{"compound": "SrCaZr2O6", "space_group": "P4/mmm, no. 123", "method": "SevenNet-0+D3(BJ) (machine-learned potential)", "formation energy [eV atom⁻¹]": -3.23}
{"compound": "MgZn5Te6", "space_group": "R3, no. 146", "method": "PBEsol", "formation energy [eV atom⁻¹]": -0.46}
{"compound": "WZr2TiSi4", "space_group": "Pm, no. 6", "method": "r²SCAN", "remark": "doubtful: it includes the strain energy of another functional's geometry", "formation energy [eV atom⁻¹]": -0.64}
{"compound": "NbWO5", "space_group": "I4mm, no. 107", "method": "PBEsol", "formation energy [eV atom⁻¹]": -2.26}
{"compound": "GaBP2", "space_group": "P-6m2, no. 187", "method": "PET-MAD-S 1.6 (machine-learned potential)", "remark": "doubtful: it includes the strain energy of another functional's geometry", "formation energy [eV atom⁻¹]": 0.39}
{"compound": "TiNbO4", "space_group": "Cmmm, no. 65", "method": "PBEsol", "formation energy [eV atom⁻¹]": -2.91}
{"compound": "ZrTi2Si3O12", "space_group": "P1", "method": "PBE", "remark": "doubtful: it includes the strain energy of another functional's geometry", "formation energy [eV atom⁻¹]": -2.95}
{"compound": "ScAgTe2", "space_group": "R3m, no. 160", "method": "SevenNet-l3i5+D3(BJ) (machine-learned potential)", "formation energy [eV atom⁻¹]": -0.77}
{"compound": "SnSSe", "space_group": "P3m1, no. 156", "system": "ordered P3m1 structure with 10% unlike-atom pairs", "method": "r2SCAN+D3(BJ)", "remark": "doubtful: it includes the strain energy of another functional's geometry", "formation energy [eV atom⁻¹]": -0.51}
{"compound": "CO2", "space_group": "Ima2", "method": "PBE", "remark": "doubtful: it includes the strain energy of another functional's geometry", "formation energy [eV atom⁻¹]": -0.84}
{"compound": "tetragonal Tl-2201", "method": "PBEsol", "remark": "doubtful: it includes the strain energy of another functional's geometry", "formation energy [eV atom⁻¹]": -1.48}
{"compound": "CdSiN2", "space_group": "P-6m2, no. 187", "method": "r2SCAN+D3(BJ)", "formation energy [eV atom⁻¹]": 0.98}